Calculated properties

TiPtSi (P6̄2m)
functional: TPSS
energy of formation: -1.0 eV/atom

Sb3P (P-1)
functional: rVV10
density of states within about 0.2 eV of the Fermi level: 0.072 states/eV per atom

MoNb2N3 (P63/mmc)
functional: PBEsol
elastic constant C33: 644.8 GPa
elastic constant C44: 154.8 GPa
Poisson's ratio (Hill average): 0.276
longitudinal speed of sound in a polycrystal: 8.250 km/s
transverse speed of sound in a polycrystal: 4.586 km/s
elastic Debye temperature: 700.3 K

ZnPt₅ (C2/m)
functional: BEEF-vdW
energy of formation: -0.2 eV/atom